DFT results

According to DFT (r2SCAN), AcAgHg in P-6m2 has a volume-normalized absorption cross section of a small nanosphere in water (400–700 nm) of 30 μm²/μm³ and a volume-normalized absorption cross section of a small nanosphere in water (700–1350 nm) of 4.3 μm²/μm³.
According to DFT (r2SCAN), Ti2Ni2Cu in P4/mbm has a volume-normalized absorption cross section of a small nanosphere in water (400–700 nm) of 11 μm²/μm³ and a volume-normalized absorption cross section of a small nanosphere in water (700–1350 nm) of 5.2 μm²/μm³.